DFT results

compound & space group & system & theory & remark & result \\
\hline
Ba3ZrS5 & I4/mcm & (110) surface, ending in half a plane of Ba2S2 over BaS2, from the bulk band edges & r2SCAN+rVV10 & - & ionization energy 4.59 eV \\
monoclinic indium niobate & C2/m, monoclinic & Dy-for-In substitution, growth conditions giving the lowest defect formation energy & r2SCAN with HSE06 band edges & further charges may be stable & formation energy ΔE$_f$ with the Fermi level at the center of the bandgap 0.96 eV \\
CdHfCl₆ (cadmium hafnium chloride) & No. 163 & - & hybrid DFT (HSE06) & - & theoretical monolayer band gap 5.14 eV \\
LiInSe$_2$ & Pna2$_1$ & selenium-site nitrogen (NSe), site 4a: 0.08 0.63 0.38 & hybrid DFT (HSE06) & - & charge-state transition level (3+/0) referenced to the VBM 0.34 eV; charge-state transition level (3+/0) under the CBM 2.31 eV; charge-state transition level (0/-) referenced to the VBM 0.86 eV; charge-state transition level (0/-) under the CBM 1.80 eV \\